When Sc substituting for V in B2 VRu (Pm-3m) (1 in 16) is calculated with HSE12, the density of states within about 0.4 eV of the Fermi level is 0.817 states/eV per atom.